Calculated properties

With r²SCAN+rVV10, we obtain for the reaction Si-O + NH3 → Si-NH2 + H-O of one molecule with one Si-O bond in porous organosilicate glass (SiCOH) with two methyl groups to three Si (modelled as Si27C18O45H54) (at one 1.64 Å bond picked for a low transition state, with the attacked Si bonded to 3 O and 1 C, and the leaving O to 2 Si at an angle of 128° to the bond, before the molecule comes) (remark: the glass is a bond-switching model) an atoms-in-molecules (AIM) charge on the Si undergoing attack of 3.14 e and a q_Bader(leaving O) of -1.64 e. Calculations on the reaction Si-O + NH3 → Si-NH2 + H-O of one molecule with one Si-O bond in vitreous Si4O5N2 (initial state with the molecule beside one typical 1.61 Å bond, which joins the target Si (neighbors: 3 O, 1 N) to the leaving O (neighbors: 2 Si, bond angle 131°)) with r²SCAN+rVV10 (remark: a learned potential made the glass) yield an atoms-in-molecules (AIM) charge on the Si undergoing attack of 3.23 e, a q_Bader(leaving O) of -1.63 e, an atoms-in-molecules (AIM) net charge of the molecule's nitrogen of -1.45 e and a Bader charge on the transferred H atom of 0.52 e. With r²SCAN+rVV10, we obtain for the reaction Si-Si + H2 → Si-H + H-Si of one molecule with one Si-Si bond in silicon (amorphous, hydrogenated, 10 at.% H, cell formula H12Si108) (at one 2.33 Å bond picked as typical, with the attacked Si bonded to 4 Si, and the leaving Si to 4 Si at angles of 89°, 111° and 134° to the bond, with the molecule beside it, before it reacts) (remark: a learned potential made the glass) an atoms-in-molecules (AIM) charge on the Si undergoing attack of 0.02 e, a q_Bader(leaving Si) of 0.09 e, a Bader charge of the molecule's attacking hydrogen of 0.01 e and a Bader charge on the transferred H atom of -0.02 e. With r²SCAN+rVV10, we obtain for the reaction Si-O + HF → Si-F + H-O of one molecule with one Si-O bond in fluorosilicate glass (SiOF) with 7% F (modelled as Si36F8O68) (at one 1.62 Å bond picked as typical, with the attacked Si bonded to 4 O, and the leaving O to 2 Si at an angle of 142° to the bond, before the molecule comes) (remark: the glass is a bond-switching model) an atoms-in-molecules (AIM) charge on the Si undergoing attack of 3.28 e and a q_Bader(leaving O) of -1.63 e. With r²SCAN+rVV10, we obtain for the reaction Si-N + HF → Si-F + H-N of one molecule with one Si-N bond in vitreous Si2N2O (at one 1.75 Å bond picked as typical, with the attacked Si bonded to 2 O and 2 N, and the leaving N to 3 Si at angles of 131° and 132° to the bond, with the molecule beside it, before it reacts) (remark: a learned potential made the glass) an atoms-in-molecules (AIM) charge on the Si undergoing attack of 3.18 e, a q_Bader(leaving N) of -2.27 e, an atoms-in-molecules (AIM) net charge of the molecule's fluorine of -0.81 e and a Bader charge on the transferred H atom of 0.76 e. With r²SCAN+rVV10, we obtain for the reaction Si-O + H2O → Si-OH + H-O of one molecule with one Si-O bond in densified amorphous SiO2 (at one 1.65 Å bond picked for a low transition state, with the attacked Si bonded to 4 O, and the leaving O to 2 Si at an angle of 123° to the bond, before the molecule comes) (remark: the glass is a bond-switching model) an atoms-in-molecules (AIM) charge on the Si undergoing attack of 3.26 e and a q_Bader(leaving O) of -1.62 e. With r²SCAN+rVV10, we obtain for the reaction Si-H + HF → Si-F + H2 of one molecule with one Si-H bond in hydrogenated a-SiCN containing 39 atom % H (Si36N22C28H54 supercell) (at one 1.5 Å bond picked for a low transition state, with the attacked Si bonded to 1 H, 2 N and 1 C, and the leaving H to 1 Si, before the molecule comes) (remark: the glass is a bond-switching model) an atoms-in-molecules (AIM) charge on the Si undergoing attack of 2.93 e and a q_Bader(leaving H) of -0.70 e. With r²SCAN+rVV10, we obtain for the reaction Si-C + H2 → Si-H + H-C of one molecule with one Si-C bond in hydrogenated amorphous silicon carbide (SiC:H) with 42% H (modelled as Si40C44H60) (at one 1.88 Å bond picked as typical, with the attacked Si bonded to 1 H and 3 C, and the leaving C to 2 H and 2 Si at angles of 108°, 111° and 112° to the bond, in the product) (remark: the glass is a bond-switching model) an atoms-in-molecules (AIM) charge on the Si undergoing attack of 2.68 e, a q_Bader(leaving C) of -0.65 e, a Bader charge of the molecule's attacking hydrogen of -0.66 e and a Bader charge on the transferred H atom of -0.04 e.